Simulation summary

NaCa2Se in #129; r²SCAN; ΔHf: -1.13 eV/atom